crystal & system & theory & remark & result \\
\hline
gaseous Hf(iPr)(NMe2)3 & name: tris(dimethylamido)(isopropyl)hafnium & G0W0@ωB97X-D3(BJ)//ωB97X-D3(BJ) & not checked against measurements & IE of occupied level 13, numbered from the top with degenerate levels merged 15.4 eV; IE of occupied level 14, numbered from the top with degenerate levels merged 16.0 eV; IE of occupied level 15, numbered from the top with degenerate levels merged 18.1 eV; IE of occupied level 16, numbered from the top with degenerate levels merged 19.8 eV; IE of occupied level 17, numbered from the top with degenerate levels merged 21.6 eV; IE of occupied level 18, numbered from the top with degenerate levels merged 22.7 eV \\
gaseous SiMe3(OCH2CF3) & name: trimethyl(2,2,2-trifluoroethoxy)silane & G0W0@ωB97X-D3(BJ)//ωB97X-D3(BJ) & - & IE of occupied level 13, numbered from the top with degenerate levels merged 16.5 eV; IE of occupied level 14, numbered from the top with degenerate levels merged 16.8 eV; IE of occupied level 15, numbered from the top with degenerate levels merged 16.9 eV; IE of occupied level 16, numbered from the top with degenerate levels merged 17.7 eV; IE of occupied level 17, numbered from the top with degenerate levels merged 19.2 eV \\
gaseous SiCl3(NEt2) & name: trichloro(diethylamino)silane & G0W0@ωB97X-D3(BJ)//ωB97X-D3(BJ) & - & IE of occupied level 13, numbered from the top with degenerate levels merged 14.9 eV; IE of occupied level 14, numbered from the top with degenerate levels merged 15.3 eV; IE of occupied level 15, numbered from the top with degenerate levels merged 16.5 eV; IE of occupied level 16, numbered from the top with degenerate levels merged 16.6 eV; IE of occupied level 17, numbered from the top with degenerate levels merged 17.8 eV; IE of occupied level 18, numbered from the top with degenerate levels merged 20.0 eV \\
gaseous TaEtCl3 & name: trichloro(ethyl)tantalum & G0W0@ωB97X-D3(BJ)//ωB97X-D3(BJ) & not checked against measurements & IE of occupied level 13, numbered from the top with degenerate levels merged 15.7 eV; IE of occupied level 14, numbered from the top with degenerate levels merged 20.4 eV; IE of occupied level 15, numbered from the top with degenerate levels merged 24.2 eV; IE of occupied level 16, numbered from the top with degenerate levels merged 24.8 eV; IE of occupied level 17, numbered from the top with degenerate levels merged 25.1 eV \\
gaseous YCp2Br & name: bromobis(cyclopentadienyl)yttrium & G0W0@ωB97X-D3(BJ)//ωB97X-D3(BJ) & not checked against measurements & IE of occupied level 13, numbered from the top with degenerate levels merged 22.0 eV; IE of occupied level 14, numbered from the top with degenerate levels merged 22.6 eV; IE of occupied level 15, numbered from the top with degenerate levels merged 26.9 eV; IE of occupied level 16, numbered from the top with degenerate levels merged 32.0 eV \\
gaseous MoCl3(NEt2) & name: trichloro(diethylamido)molybdenum & G0W0@ωB97X-D3(BJ)//ωB97X-D3(BJ) & not checked against measurements & IE of occupied level 13, numbered from the top with degenerate levels merged 13.1 eV; IE of occupied level 14, numbered from the top with degenerate levels merged 13.6 eV; IE of occupied level 15, numbered from the top with degenerate levels merged 14.0 eV; IE of occupied level 16, numbered from the top with degenerate levels merged 14.3 eV; IE of occupied level 17, numbered from the top with degenerate levels merged 14.8 eV; IE of occupied level 18, numbered from the top with degenerate levels merged 15.2 eV \\
gaseous Ga(O2CH)2 & name: bis(formato)gallium & G0W0@ωB97X-D3(BJ)//ωB97X-D3(BJ) & not checked against measurements & IE of occupied level 13, numbered from the top with degenerate levels merged 17.5 eV; IE of occupied level 14, numbered from the top with degenerate levels merged 20.7 eV; IE of occupied level 15, numbered from the top with degenerate levels merged 21.2 eV; IE of occupied level 16, numbered from the top with degenerate levels merged 27.1 eV; IE of occupied level 17, numbered from the top with degenerate levels merged 31.1 eV; IE of occupied level 18, numbered from the top with degenerate levels merged 34.2 eV \\
gaseous CoHF2 & name: difluorohydridocobalt & G0W0@ωB97X-D3(BJ)//ωB97X-D3(BJ) & not checked against measurements & IE of occupied level 13, numbered from the top with degenerate levels merged 15.1 eV; IE of occupied level 14, numbered from the top with degenerate levels merged 16.5 eV; IE of occupied level 15, numbered from the top with degenerate levels merged 16.7 eV; IE of occupied level 16, numbered from the top with degenerate levels merged 17.2 eV; IE of occupied level 17, numbered from the top with degenerate levels merged 35.8 eV \\
gaseous ZrCpF & name: (cyclopentadienyl)fluorozirconium & G0W0@ωB97X-D3(BJ)//ωB97X-D3(BJ) & not checked against measurements & IE of occupied level 13, numbered from the top with degenerate levels merged 33.2 eV; IE of occupied level 14, numbered from the top with degenerate levels merged 35.6 eV; IE of occupied level 15, numbered from the top with degenerate levels merged 36.8 eV; IE of occupied level 16, numbered from the top with degenerate levels merged 37.1 eV \\
gaseous AlMe(dmae) & name: (2-dimethylaminoethoxo)(methyl)aluminium & G0W0@ωB97X-D3(BJ)//ωB97X-D3(BJ) & not checked against measurements & IE of occupied level 13, numbered from the top with degenerate levels merged 14.6 eV; IE of occupied level 14, numbered from the top with degenerate levels merged 14.7 eV; IE of occupied level 15, numbered from the top with degenerate levels merged 15.0 eV; IE of occupied level 16, numbered from the top with degenerate levels merged 15.7 eV; IE of occupied level 17, numbered from the top with degenerate levels merged 16.7 eV; IE of occupied level 18, numbered from the top with degenerate levels merged 17.4 eV \\
gaseous SeH(OiPr) & name: hydrido(isopropoxo)selenium & G0W0@ωB97X-D3(BJ)//ωB97X-D3(BJ) & not checked against measurements & IE of occupied level 13, numbered from the top with degenerate levels merged 22.2 eV; IE of occupied level 14, numbered from the top with degenerate levels merged 22.6 eV; IE of occupied level 15, numbered from the top with degenerate levels merged 24.9 eV; IE of occupied level 16, numbered from the top with degenerate levels merged 31.2 eV \\
gaseous W(CO)4(PMe3) & name: tetracarbonyl(trimethylphosphine)tungsten & G0W0@ωB97X-D3(BJ)//ωB97X-D3(BJ) & not checked against measurements & IE of occupied level 13, numbered from the top with degenerate levels merged 15.2 eV; IE of occupied level 14, numbered from the top with degenerate levels merged 15.4 eV; IE of occupied level 15, numbered from the top with degenerate levels merged 15.4 eV; IE of occupied level 16, numbered from the top with degenerate levels merged 16.0 eV; IE of occupied level 17, numbered from the top with degenerate levels merged 17.5 eV; IE of occupied level 18, numbered from the top with degenerate levels merged 18.0 eV \\
gaseous WCl2Br2 & name: dibromodichlorotungsten & G0W0@ωB97X-D3(BJ)//ωB97X-D3(BJ) & not checked against measurements & IE of occupied level 13, numbered from the top with degenerate levels merged 14.0 eV; IE of occupied level 14, numbered from the top with degenerate levels merged 14.4 eV; IE of occupied level 15, numbered from the top with degenerate levels merged 24.3 eV; IE of occupied level 16, numbered from the top with degenerate levels merged 25.2 eV \\
gaseous Mn(OAc) & name: (acetato)manganese & G0W0@ωB97X-D3(BJ)//ωB97X-D3(BJ) & not checked against measurements & IE of occupied level 13, numbered from the top with degenerate levels merged 16.1 eV; IE of occupied level 14, numbered from the top with degenerate levels merged 16.2 eV; IE of occupied level 15, numbered from the top with degenerate levels merged 16.5 eV; IE of occupied level 16, numbered from the top with degenerate levels merged 18.4 eV; IE of occupied level 17, numbered from the top with degenerate levels merged 24.2 eV; IE of occupied level 18, numbered from the top with degenerate levels merged 30.1 eV \\